formula & space group & system & functional & remark & result & observed \\
\hline
GaAlO3 & R32 & +1.5% shear strain between [11-20] and [1-100] & GGA-PBEsol & - & ⟨dNN⟩ 1.884 Å; minimum first-shell distance around O 1.859 Å; d_max from O to its first coordination shell 2.084 Å & - \\
NbW2ReS8 & Pmm2, orthorhombic & - & GGA-PBEsol & - & calculated band gap 0.7 eV & - \\
ScSr2VO6 & P4/mmm & - & PBEsol+U & - & DOS near EF (about ±0.2 eV) 0.105 states/eV per atom & - \\
SnZr3SSe7 & P3m1, trigonal & - & GFN1-xTB (tight binding) & doubtful: it relaxed to a cell whose proportions differ from the given one's by over 8% & cell volume per atom 23 Å3/atom & - \\
NaIn & Fd-3m, cubic & - & r2SCAN+SOC & - & frequency of the lowest Γ-point optical mode (negative values denote imaginary frequencies) 105.0 cm-1 & - \\
α-lithium nitride & - & +1% biaxial strain in the (0001) plane & GW (G0W0 from PBE) & - & calculated band gap 1.7 eV & unstrained Li3N (P6/mmm): band gap = 2.2 eV (300 K) \\
Mo3ReS8 & Imm2 & -1.5% biaxial strain in the (010) plane & vdW-DF & - & DOS near EF (about ±0.4 eV) 0.255 states/eV per atom; strain energy 4.649 meV per atom; mean in-plane stress (negative in compression) -2.639 GPa & - \\
Cd5S2Se3 & I-4m2, tetragonal & - & HSE & - & calculated band gap 1.6 eV & - \\
alpha-LiAlO2 & R-3m & +2.4% uniaxial strain along [1-100] & HSE06@PBE & - & calculated Eg^dir 7.741 eV & - \\
GaSBr & - & 2D form & r²SCAN & - & electron affinity 4.7 eV & - \\
In5PSb4 & R3m, rhombohedral & - & PET-OMat-S (machine-learned potential) & - & E_form -0.1 eV atom⁻¹ & - \\
MnCoB2 & Pmn21, orthorhombic & - & r²SCAN & - & calculated band gap 0.0 eV & - \\